Calculated properties

NaLi₃Be₂F₈ (Ima2) / r2SCAN (remark: without LO-TO splitting) / highest Γ-point phonon frequency: 928 cm⁻¹
GeNbWO₅N (Cc) / r²SCANh (remark: without LO-TO splitting) / highest Γ-point phonon frequency: 981 cm⁻¹
Rb₂TaNbO₆ (I4mm) / r2SCAN (remark: without LO-TO splitting) / highest Γ-point phonon frequency: 879 cm⁻¹
Li₂BaSn₂Te₄ (R-3m) / r²SCAN+rVV10 (remark: without LO-TO splitting) / highest Γ-point phonon frequency: 304 cm⁻¹
LuVO₃ (Pnma) / r²SCAN+U (remark: without LO-TO splitting) / highest Γ-point phonon frequency: 658 cm⁻¹
alpha-PbO2-type SnO2 (Pbcn) / r2SCAN (remark: without LO-TO splitting) / highest Γ-point phonon frequency: 743 cm⁻¹; vs measured: SnO2 (rutile, P42/mnm): highest zone-centre phonon 777 cm⁻¹ (single crystal, B2g mode)
La₂YTa₂NbO₁₂ (C2/c) / HSEsol (remark: without LO-TO splitting) / highest Γ-point phonon frequency: 827 cm⁻¹
La2Ta3O8S2 (Pnnm) / r2SCAN (remark: without LO-TO splitting) / highest Γ-point phonon frequency: 932 cm⁻¹